{"compound": "Pb₃CdSn₂Se₆", "space_group": "Amm2", "method": "DFT (r2SCAN)", "density of states within about 0.4 eV of the Fermi level [states/eV per atom]": 0.034}
{"compound": "Tl₂ZrBr₅I", "space_group": "I4mm", "method": "r2SCAN+rVV10", "calculated band gap [eV]": 2.6}
{"compound": "Na₂H₂SSe", "space_group": "Pm", "method": "DFT-PBEsol", "formation energy [eV/atom]": -0.6}
{"compound": "ordered Hg₀.₅Zn₀.₅Se", "space_group": "Pmc2₁", "method": "hybrid DFT (HSE06)", "calculated band gap [eV]": 0.9}
{"compound": "RuCuZn₂", "space_group": "P4/mmm", "method": "DFT-PBEsol", "elastic Debye temperature [K]": 392.6}
{"compound": "ordered W₀.₇₅Mo₀.₂₅Se₂", "space_group": "P6̄m2", "system": "lattice parameters set to W₃MoS₈ values", "method": "DFT (LDA)", "calculated smallest direct gap [eV]": 1.161}
{"compound": "In₂BC₂", "space_group": "I4/mmm", "method": "hybrid DFT (HSE06)", "lowest optical phonon at the zone centre (negative if imaginary) [cm⁻¹]": 90.62}
{"compound": "HfNiCuSi₂", "space_group": "I4̄m2", "method": "SevenNet-0 (machine-learned potential)", "elastic constant C44 [GPa]": 45.62, "Poisson's ratio (Hill average)": 0.390, "longitudinal speed of sound in a polycrystal [km/s]": 4.915, "transverse speed of sound in a polycrystal [km/s]": 2.086, "elastic Debye temperature [K]": 291.6}
{"compound": "Ti₂WAl₉", "space_group": "Fmmm", "method": "DFT-PBEsol", "volume [Å³/atom]": 15}
{"compound": "V₂WMo₂", "space_group": "R3̄m", "method": "DFT (r2SCAN)", "resistivity from phonons at 300 K (in the basal plane) [μΩ cm]": 6.828, "resistivity from phonons at 300 K (along c) [μΩ cm]": 8.362, "electron-phonon coupling constant λ": 0.274, "electrons' mean free path at 300 K [nm]": 13.17}
{"compound": "Ta₂NiPdAl₂", "space_group": "C2/m", "method": "DFT (r2SCAN)", "volume [Å³/atom]": 15}
{"compound": "ordered Hg₀.₂₅Mg₀.₇₅Te₀.₇₅Se₀.₂₅", "space_group": "R3m", "method": "PBEsol+D3(BJ)", "remark": "doubtful: it includes the strain energy of another functional's geometry", "energy of mixing from HgMg3Se4 and HgMg3Te4 in the P-43m structure [meV/atom]": 10.97}
{"compound": "AgCuCdSiTe₄", "space_group": "I4̄", "method": "r2SCAN+rVV10", "volume [Å³/atom]": 29}
{"compound": "BeO", "space_group": "P4₂/mnm", "method": "PBEsol on HSE06 bands + spin-orbit coupling", "electron mobility at 300 K (mean over directions) [cm²/(V s)]": 432.2, "electron mobility at 300 K (in the basal plane) [cm²/(V s)]": 406.9, "electron mobility at 300 K (along c) [cm²/(V s)]": 482.8, "electron mobility at 300 K (in the strained plane, on average) [cm²/(V s)]": 444.8, "electron mobility at 300 K (normal to the strained plane) [cm²/(V s)]": 406.9}
{"compound": "MgTa2O6", "space_group": "P42/mnm", "system": "-3% biaxial strain in the (001) plane", "method": "DFT-PBEsol", "remark": "without LO-TO splitting", "highest zone-center phonon [cm-1]": 918}
{"compound": "La2Br4ICl", "space_group": "Amm2", "method": "hybrid DFT (HSE06)", "remark": "doubtful: it relaxed to a cell whose proportions differ from the given one's by over 8%", "bulk modulus [GPa]": 9}